Computed values

TaNb3Mo3Al (R3, no. 146), (11-20)-plane biaxial strain: +1.5%, cell clamped out of plane | DFT-r2SCAN | DOS within ~0.2 eV of E_F: 0.595 states/eV per atom | energy relative to the unstrained structure: 10.01 meV atom⁻¹ | average in-plane stress (tensile positive): 6.541 GPa
MgAl2Te4 (I422, no. 97), pressure: 4 GPa | DFT (LDA) | DOS within ~0.2 eV of E_F: 0.086 states/eV per atom